Simulation summary

Task: estimate the r2SCAN meta-GGA result for Mg₂ScY in Fm3̄m, no. 225.
Answer: λ at the reflectance dip 540 nm and reflectance R(λ_dip) 48 %

Task: estimate the r2SCAN meta-GGA result for Zn₃PdSc in Pm3̄m, no. 221.
Answer: λ at the reflectance dip 430 nm and reflectance R(λ_dip) 36 %

Q: What does r2SCAN meta-GGA give for AgPdY₂ in Fm3̄m, no. 225?
A: The λ at the reflectance dip is 420 nm and the reflectance R(λ_dip) is 24 %.

Task: estimate the r2SCAN+U result for AlFe₂Ba₃O₉ in P3̄m1, no. 164.
Answer: λ at the reflectance dip 570 nm and reflectance R(λ_dip) 18 %

Q: What does r2SCAN meta-GGA give for RhCa₂SrBa in P4/mmm, no. 123?
A: The λ at the reflectance dip is 450 nm and the reflectance R(λ_dip) is 43 %.

Q: What does r2SCAN meta-GGA give for Na3Hg2 in P42/mnm?
A: The λ at the reflectance dip is 440 nm and the reflectance R(λ_dip) is 37 %.

Task: estimate the r2SCAN meta-GGA result for Rh₃Ca₄H₁₂ in Im3̄m, no. 229.
Answer: λ at the reflectance dip 480 nm and reflectance R(λ_dip) 1 %

Q: What does r2SCAN meta-GGA give for copper(II) sulfide (CuS) in F4̄3m, no. 216?
A: The λ at the reflectance dip is 480 nm and the reflectance R(λ_dip) is 4 %.

Task: estimate the r2SCAN meta-GGA result for RhSe in R3m, no. 160.
Answer: λ at the reflectance dip 620 nm and reflectance R(λ_dip) 48 %

Q: What does r2SCAN meta-GGA give for Y₂SbO₂ in I4/mmm, no. 139?
A: The λ at the reflectance dip is 510 nm and the reflectance R(λ_dip) is 8 %.

Q: What does r2SCAN meta-GGA give for D019 Ir₃Mo?
A: The λ at the reflectance dip is 720 nm and the reflectance R(λ_dip) is 57 %.

Task: estimate the r2SCAN meta-GGA result for Hf3Co2Ir in Cmmm.
Answer: λ at the reflectance dip 580 nm and reflectance R(λ_dip) 42 %

Q: What does r2SCAN meta-GGA give for Bi₂Ti₃HfAs₂ in P3m1, no. 156?
A: The λ at the reflectance dip is 610 nm and the reflectance R(λ_dip) is 47 %.

Q: What does r2SCAN meta-GGA give for ordered HfAs₀.₅P₀.₅ in R3m, no. 160?
A: The λ at the reflectance dip is 430 nm and the reflectance R(λ_dip) is 43 %.

Q: What does r2SCAN+rVV10 give for Ir₂Y₆Te₃Se in C2/m, no. 12?
A: The λ at the reflectance dip is 650 nm and the reflectance R(λ_dip) is 28 %.

Task: estimate the r2SCAN meta-GGA result for Ga₂Nb₃Ti in Cmmm, no. 65.
Answer: λ at the reflectance dip 420 nm and reflectance R(λ_dip) 51 %

Q: What does r2SCAN meta-GGA give for SnTiSc₂N in P4/mmm, no. 123?
A: The λ at the reflectance dip is 480 nm and the reflectance R(λ_dip) is 36 %.

Q: What does r2SCAN meta-GGA give for AlRhU in P6̄2m, no. 189?
A: The λ at the reflectance dip is 440 nm and the reflectance R(λ_dip) is 46 %.

Q: What does r2SCAN meta-GGA give for LaMgIn2 in Fm-3m?
A: The λ at the reflectance dip is 480 nm and the reflectance R(λ_dip) is 56 %.

Task: estimate the r2SCAN meta-GGA result for Sn₂Al₃PtCa₃ in P6̄2m, no. 189.
Answer: λ at the reflectance dip 390 nm and reflectance R(λ_dip) 46 %

Q: What does r2SCAN meta-GGA give for Au₂ZrSc in P4/mmm, no. 123?
A: The λ at the reflectance dip is 480 nm and the reflectance R(λ_dip) is 29 %.

Task: estimate the r2SCAN meta-GGA result for CaMg2Au4Al in R-3m.
Answer: λ at the reflectance dip 550 nm and reflectance R(λ_dip) 66 %

Q: What does r2SCAN meta-GGA give for CuNi₄Ti in F4̄3m, no. 216?
A: The λ at the reflectance dip is 540 nm and the reflectance R(λ_dip) is 59 %.

Q: What does r2SCAN meta-GGA give for GaPd₄Sc₅ in P4/mmm, no. 123?
A: The λ at the reflectance dip is 420 nm and the reflectance R(λ_dip) is 27 %.

Q: What does r2SCAN meta-GGA give for IrRhFe₆ in P4/mmm, no. 123?
A: The λ at the reflectance dip is 410 nm and the reflectance R(λ_dip) is 49 %.

Q: What does r2SCAN meta-GGA give for ordered SrSn₀.₅Si₀.₅ in Amm2, no. 38?
A: The λ at the reflectance dip is 480 nm and the reflectance R(λ_dip) is 41 %.

Q: What does r2SCAN+rVV10 give for GaY₄Te₃ in Cmmm, no. 65?
A: The λ at the reflectance dip is 420 nm and the reflectance R(λ_dip) is 26 %.

Task: estimate the r2SCAN meta-GGA result for YMoN2 in Pnma.
Answer: λ at the reflectance dip 580 nm and reflectance R(λ_dip) 36 %

Q: What does r2SCAN meta-GGA give for Au₂IrSc₃ in P4/mmm, no. 123?
A: The λ at the reflectance dip is 450 nm and the reflectance R(λ_dip) is 28 %.

Q: What does r2SCAN+rVV10 give for BiBa₂As₂ in Immm, no. 71?
A: The λ at the reflectance dip is 490 nm and the reflectance R(λ_dip) is 40 %.

Task: estimate the r2SCAN meta-GGA result for CoMnSi₂ in P4/mmm, no. 123.
Answer: λ at the reflectance dip 480 nm and reflectance R(λ_dip) 38 %

Q: What does r2SCAN meta-GGA give for ZnAu₄La₅ in P4/mmm, no. 123?
A: The λ at the reflectance dip is 720 nm and the reflectance R(λ_dip) is 57 %.